DFT results

CaMgAgGa (F-43m) | DFT-LDA | electronic DOS in a window of about ±0.4 eV centered on the Fermi energy: 0.452 states/eV per atom
WMo5Ir4Pt2 (Pmm2), neutral Mo vacancy (site 1 of 5), 48-atom cell | HSE06 hybrid DFT | electronic DOS in a window of about ±0.4 eV centered on the Fermi energy: 0.561 states/eV per atom
CoB (Pnma) | r2SCAN+rVV10 | electronic DOS in a window of about ±0.4 eV centered on the Fermi energy: 0.344 states/eV per atom
YScAl4 (F-43m), Mg substituting for Sc, 1 in 8 | vdW-DF3-opt1 | electronic DOS in a window of about ±0.4 eV centered on the Fermi energy: 0.549 states/eV per atom
Lu4B3C4 (P2/m), neutral Lu vacancy (11-fold site), 44-atom cell | DFT (PBEsol) | electronic DOS in a window of about ±0.4 eV centered on the Fermi energy: 0.232 states/eV per atom
Mg3Y3Cu2Ga (P31m), neutral Ga-on-Mg antisite (Ga_Mg), supercell of 27 atoms | SOGGA | electronic DOS in a window of about ±0.4 eV centered on the Fermi energy: 0.690 states/eV per atom
LaScPd2 (P4/mmm), neutral Pd-on-Sc antisite, 32-atom cell | HSE06 hybrid DFT | electronic DOS in a window of about ±0.4 eV centered on the Fermi energy: 0.607 states/eV per atom
BaLa2Pt (R-3m), neutral La vacancy (V_La), supercell of 28 atoms | r2SCAN meta-GGA | electronic DOS in a window of about ±0.4 eV centered on the Fermi energy: 1.294 states/eV per atom